DFT results

| compound | case | theory | remark | peak total electron-impact ionisation cross-section [Å²] | electron kinetic energy at the ionisation cross-section peak (E_peak) [eV] |
|---|---|---|---|---|---|
| gaseous SbH2F | name: fluorodihydridoantimony | binary-encounter-Bethe (BEB) theory on Hartree-Fock orbitals with an ωB97M-V threshold | not checked against measurements | 5.73 | 72 |
| gaseous Ge(OMe)2 | name: dimethoxogermanium | binary-encounter-Bethe (BEB) theory on Hartree-Fock orbitals with an ωB97M-V threshold | not checked against measurements | 11.6 | 80 |
| gaseous OsF4 | name: osmium tetrafluoride | binary-encounter-Bethe (BEB) theory on Hartree-Fock orbitals with an ωB97M-V threshold | not checked against measurements; Hartree-Fock's electronic state may differ from DFT's; a ground state's spin is unsure | 7.54 | 121 |
| gaseous CrO2H(OiPr) | name: hydrido(isopropoxo)dioxochromium | binary-encounter-Bethe (BEB) theory on Hartree-Fock orbitals with an ωB97M-V threshold | not checked against measurements; its ionization threshold is unsure; Hartree-Fock's electronic state may differ from DFT's | 14.4 | 92 |
| gaseous SiOCl(OH) | name: chloro(hydroxo)oxosilicon | binary-encounter-Bethe (BEB) theory on Hartree-Fock orbitals with an ωB97M-V threshold | not checked against measurements | 8.51 | 84 |
| gaseous HfF4(NH3) | name: amminetetrafluorohafnium | binary-encounter-Bethe (BEB) theory on Hartree-Fock orbitals with an ωB97M-V threshold | not checked against measurements; Hartree-Fock's electronic state may differ from DFT's | 9.52 | 114 |
| gaseous WOF2 | name: difluorooxotungsten | binary-encounter-Bethe (BEB) theory on Hartree-Fock orbitals with an ωB97M-V threshold | not checked against measurements; Hartree-Fock's electronic state may differ from DFT's | 7.14 | 102 |
| gaseous Rh(C5Me5) | name: (pentamethylcyclopentadienyl)rhodium | binary-encounter-Bethe (BEB) theory on Hartree-Fock orbitals with an ωB97M-V threshold | not checked against measurements; Hartree-Fock's electronic state may differ from DFT's | 31.3 | 72 |
| gaseous YMe | name: methylyttrium | binary-encounter-Bethe (BEB) theory on Hartree-Fock orbitals with an ωB97M-V threshold | not checked against measurements; Hartree-Fock's electronic state may differ from DFT's | 9.80 | 49 |
| gaseous As(vinyl)3 | name: trivinylarsine | binary-encounter-Bethe (BEB) theory on Hartree-Fock orbitals with an ωB97M-V threshold | not checked against measurements | 18.3 | 69 |
| gaseous CoF4 | name: cobalt tetrafluoride | binary-encounter-Bethe (BEB) theory on Hartree-Fock orbitals with an ωB97M-V threshold | not checked against measurements; Hartree-Fock's electronic state may differ from DFT's | 6.22 | 131 |
| gaseous MoMe | name: methylmolybdenum | binary-encounter-Bethe (BEB) theory on Hartree-Fock orbitals with an ωB97M-V threshold | not checked against measurements; Hartree-Fock's electronic state may differ from DFT's | 9.44 | 64 |
| gaseous InCl2(NMe3) | name: dichloro(trimethylamine)indium | binary-encounter-Bethe (BEB) theory on Hartree-Fock orbitals with an ωB97M-V threshold | not checked against measurements | 20.0 | 75 |
| gaseous RuO3F2 | name: difluorotrioxoruthenium | binary-encounter-Bethe (BEB) theory on Hartree-Fock orbitals with an ωB97M-V threshold | not checked against measurements; its ionization threshold is unsure; Hartree-Fock's electronic state may differ from DFT's; spin-contaminated | 8.52 | 119 |
| gaseous TiCl(NH2)3 | name: triamidochlorotitanium | binary-encounter-Bethe (BEB) theory on Hartree-Fock orbitals with an ωB97M-V threshold | not checked against measurements; Hartree-Fock's electronic state may differ from DFT's | 14.1 | 77 |
| gaseous AsClBr | name: bromochloroarsenic | binary-encounter-Bethe (BEB) theory on Hartree-Fock orbitals with an ωB97M-V threshold | not checked against measurements | 10.7 | 62 |
| gaseous ReI4 | name: rhenium tetraiodide | binary-encounter-Bethe (BEB) theory on Hartree-Fock orbitals with an ωB97M-V threshold | not checked against measurements; its ionization threshold is unsure; Hartree-Fock's electronic state may differ from DFT's | 24.3 | 56 |
| gaseous AsH2(tBu) | name: (tert-butyl)arsine | binary-encounter-Bethe (BEB) theory on Hartree-Fock orbitals with an ωB97M-V threshold | not checked against measurements | 15.2 | 70 |
| gaseous RhF2(OH) | name: difluoro(hydroxo)rhodium | binary-encounter-Bethe (BEB) theory on Hartree-Fock orbitals with an ωB97M-V threshold | not checked against measurements; Hartree-Fock's electronic state may differ from DFT's | 7.70 | 111 |
| gaseous SbHCl2 | name: dichlorohydridoantimony | binary-encounter-Bethe (BEB) theory on Hartree-Fock orbitals with an ωB97M-V threshold | not checked against measurements | 10.8 | 64 |
| gaseous SiClBr2I | name: dibromochloroiodosilane | binary-encounter-Bethe (BEB) theory on Hartree-Fock orbitals with an ωB97M-V threshold | not checked against measurements | 18.1 | 62 |
| gaseous AsF2 | name: arsenic difluoride | binary-encounter-Bethe (BEB) theory on Hartree-Fock orbitals with an ωB97M-V threshold | not checked against measurements | 4.95 | 96 |
| gaseous GeH(GeH3) | name: (germyl)hydridogermanium | binary-encounter-Bethe (BEB) theory on Hartree-Fock orbitals with an ωB97M-V threshold | not checked against measurements | 9.45 | 52 |
| gaseous AlCpCl2 | name: dichloro(cyclopentadienyl)aluminium | binary-encounter-Bethe (BEB) theory on Hartree-Fock orbitals with an ωB97M-V threshold | not checked against measurements | 18.8 | 72 |
| gaseous TiHCl | name: chlorohydridotitanium | binary-encounter-Bethe (BEB) theory on Hartree-Fock orbitals with an ωB97M-V threshold | not checked against measurements; Hartree-Fock's electronic state may differ from DFT's | 7.63 | 68 |
| gaseous InH2(NH2) | name: amidodihydridoindium | binary-encounter-Bethe (BEB) theory on Hartree-Fock orbitals with an ωB97M-V threshold | not checked against measurements | 7.61 | 75 |
| gaseous TiCp2Me2 | name: bis(cyclopentadienyl)dimethyltitanium | binary-encounter-Bethe (BEB) theory on Hartree-Fock orbitals with an ωB97M-V threshold | not checked against measurements; Hartree-Fock's electronic state may differ from DFT's | 31.0 | 74 |
| gaseous MoOCl(OiPr) | name: chloro(isopropoxo)oxomolybdenum | binary-encounter-Bethe (BEB) theory on Hartree-Fock orbitals with an ωB97M-V threshold | not checked against measurements; Hartree-Fock's electronic state may differ from DFT's | 17.1 | 82 |
| gaseous Mg(vinyl)Cl | name: chloro(vinyl)magnesium | binary-encounter-Bethe (BEB) theory on Hartree-Fock orbitals with an ωB97M-V threshold | not checked against measurements | 10.8 | 66 |
| gaseous CrCl | name: chromium monochloride | binary-encounter-Bethe (BEB) theory on Hartree-Fock orbitals with an ωB97M-V threshold | not checked against measurements; Hartree-Fock's electronic state may differ from DFT's | 7.10 | 66 |
| gaseous GeMe4 | name: tetramethylgermane | binary-encounter-Bethe (BEB) theory on Hartree-Fock orbitals with an ωB97M-V threshold | not checked against measurements | 15.8 | 69 |
| gaseous MoO(OH) | name: hydroxooxomolybdenum | binary-encounter-Bethe (BEB) theory on Hartree-Fock orbitals with an ωB97M-V threshold | not checked against measurements; Hartree-Fock's electronic state may differ from DFT's | 7.59 | 87 |